Simulation summary

Formula & Symmetry & experimental value & Method & Remark & Total magnetic moment per atom [μB per atom] \\
\hline
trigonal Cs2Au5In8 & P-3m1 & - & r2SCAN & - & 0.00 \\
monoclinic Y2Co3Al9 & C2/c & - & r2SCAN & - & 0.00 \\
L12 FePt3 & Pm-3m & FePt3 (disordered, Fm-3m): saturation moment per atom 1 μB (disordered by plastic deformation, 24.9 at.% Fe) & r2SCAN & - & 0.00 \\
rhombohedral ordered InGe0.5Si0.5Se & R3m & - & HSE06+D3 & - & 0.00 \\
Na2PdH4 & P42/mnm & - & r2SCAN & - & 0.00 \\
rhombohedral Cu4NbPSe3 & R3m & - & r2SCAN & - & 0.00 \\
K4Sn2Sb2BrCl & R3m & - & HSE06+D3 & - & 0.00 \\
rhombohedral InSiAsS & R3m & - & r²SCAN+rVV10 & - & 0.00 \\
tetragonal TlCuCd2Sb2Se2S4 & I-4 & - & r2SCAN & - & 0.00 \\
rhombohedral MgInSbTe & R3m & - & r²SCAN+rVV10 & - & 0.00 \\
orthorhombic MgGa2SiN4 & Pmn2_1 & - & r2SCAN & - & 0.00 \\
α-thorium disilicide & - & - & r2SCAN & - & 0.00 \\
orthorhombic Ba2MoO5 & P2_12_12_1 & - & r2SCAN & - & 0.00 \\
orthorhombic MnPdPt2O6 & Cccm & - & r²SCAN+U & - & 0.34 \\
orthorhombic TmTa5B12 & Immm & - & r2SCAN & 4f moments left out & 0.00 \\
tetragonal Pd5BH4 & I4 & - & r2SCAN & - & 0.00 \\
tetragonal La4Mg & I4/mmm & - & r2SCAN & - & 0.12 \\
CaMgTe2 & P-3m1 & - & r²SCAN+rVV10 & - & 0.00 \\
tetragonal Sc4O5 & I4/m & - & r2SCAN & - & 0.00 \\
rhombohedral CdGaAsSe & R3m & - & r²SCAN+rVV10 & - & 0.00 \\
AlTi(BO3)2 & R-3 & - & r²SCAN+U & - & 0.00 \\
orthorhombic GdNi2O5 & Pbam & - & r²SCAN+U & the magnetic order is undecided & 0.00 \\
tetragonal PrOs4B4 & P4_2/n & - & r2SCAN & 4f moments left out & 0.00 \\
tetragonal LiRu2Ir2Pd & P4/mmm & - & r2SCAN & - & 0.00 \\
hexagonal HoNb3O6 & P6_322 & - & r2SCAN & 4f moments left out & 0.00 \\
cubic Si2O3Br2 & I2_13 & - & r2SCAN & - & 0.00 \\
tetragonal Li5Sc4TiIr4InSn5 & I-4 & - & r2SCAN & - & 0.00 \\
hexagonal Cu3Sn2Sb & P6_3/mmc & - & r2SCAN & - & 0.00 \\
orthorhombic CaCu2Al & Pna2_1 & - & PBEsol & - & 0.00 \\
Ti3O4 & Cmc21 & - & r²SCAN+U & - & 0.00 \\
orthorhombic Li7V2O6F3 & Cmcm & - & r²SCAN+U & the magnetic order is undecided & 0.11 \\
LiAg6Au & P4/mmm & - & r2SCAN & - & 0.00 \\